First-principles data

Task: estimate the transition-state theory on r²SCAN+rVV10 result for the etch step (*N)3Si(NH2) + HF(g) + H2O(g) → (*N)2SiF(NH2) + *NH + H2O(g) (HF breaking the Si-N back bond, with H2O as the proton's relay) on amorphous Si3N4 with 4.3 NH2 and 4.3 NH per nm² (at the Si that starts bonded to N at 1.72, N at 1.75, N at 1.77 and N at 1.77 Å, whose 1.77 Å bond breaks, 1.16 nm² cell) (remark: this method missed its lab check on barriers; a lower path may exist; its edge-sharing tetrahedra may be unusually reactive; one patch of a glass that a learned potential made; one site of one small amorphous model; the surface is metastable, as it has a lower form).
Answer: log10(k/s⁻¹) for barrier crossing from the adsorbed state at 25 °C -15.7, log10(k/s⁻¹) for barrier crossing from the adsorbed state at 250 °C -3.2 and log10(k/s⁻¹) for barrier crossing from the adsorbed state at 600 °C 3.5

Task: estimate the DFT (PBEsol) result for anatase-type TiO2 with Ti-site co-doping by 1 B and 1 Ta per 8 formula units (relaxed to zero stress, lowest-energy configuration sampled, SG P1, axes as in ideal anatase, a ≤ b) (remark: not checked against measurements; the cell is polar, so this may be a frozen ferroelectric's response; includes local shifts around the defects).
Answer: P_ion (formal charges) 21.1 μC/cm2

Task: estimate the DFT (r2SCAN) result for an unsupported (001) film with a thickness of 1.17 nm, made of molybdenum silicide MoSi2 (I4/mmm) (9-atomic-layer slab, Si-terminated on both sides, unrelaxed spacing of 1.29 Å to the subsurface Mo layer, ordered F adlayer of 9.7 atoms/nm² on the top surface) (remark: this method missed its lab check on elements' work functions).
Answer: mean work function φ (upper and lower surfaces) 5.58 eV

Q: What does PBEsol + Kubo-Greenwood give for Ru65O35 as a non-crystalline solid (simulated melt quench, clamped nuclei) (remark: the same calculation in r2SCAN missed its lab check on glasses; not fully relaxed; a learned potential made the glass)?
A: The ρ0 is 161 μΩ cm.